Calculated properties

We ran DFT (PBEsol) on ordered Mg<sub>0.5</sub>Zn<sub>0.5</sub>O (#26) (+1% strain applied along the [100] axis) and found that its static ε<sub>r</sub> is 7.6.
We ran DFT (PBE) on SnSiO4 (C2) and found that its static ε<sub>r</sub> is 5.3.
We ran DFT (PBE) on hexagonal ZnS ((0001) in-plane biaxial strain of -1.5%, no out-of-plane cell relaxation) and found that its static ε<sub>r</sub> is 8.8. Experiment gives unstrained ZnS (sphalerite, F-43m) a static permittivity of 8.3 (mineral).
When Na4Mg2SeS3 (Fmm2) (+4.5% uniaxial strain along [010]) is calculated with DFT (PBEsol), the static ε<sub>r</sub> is 7.2.
When ordered Zr<sub>0.5</sub>Ti<sub>0.5</sub>CoBi (#115) is calculated with BLYP (remark: doubtful), the static ε<sub>r</sub> is 37.9.
We ran DFT (PBEsol) on ordered Sn<sub>0.25</sub>Si<sub>0.75</sub>O<sub>2</sub> (#12) (under biaxial strain of -2% in the (010) plane) and found that its static ε<sub>r</sub> is 12.6.
We ran r2SCAN meta-GGA on ordered GaP<sub>0.5</sub>As<sub>0.5</sub> (#115) ((100) in-plane biaxial strain of +1%, no out-of-plane cell relaxation) and found that its static ε<sub>r</sub> is 12.7.
When ScAl<sub>3</sub>O<sub>6</sub> (#148) is calculated with r2SCAN meta-GGA, the static ε<sub>r</sub> is 11.7.
When Mg3CdO4 (Pm-3m) (+1% biaxial strain in the (001) plane) is calculated with DFT (PBEsol), the static ε<sub>r</sub> is 20.2.
We ran DFT (PBEsol) on Rb<sub>2</sub>PdF<sub>6</sub> (#225) ((001) in-plane biaxial strain of -3%, no out-of-plane cell relaxation) and found that its static ε<sub>r</sub> is 5.0.
We ran DFT-LDA on InGaAl2N4 (I-4) (+1.2% uniaxial strain along [100]) and found that its static ε<sub>r</sub> is 9.9.
We ran DFT (PBEsol) on Mg2GeO4 (Fd-3m) (+2% biaxial strain in the (110) plane, other dimensions held) and found that its static ε<sub>r</sub> is 9.1.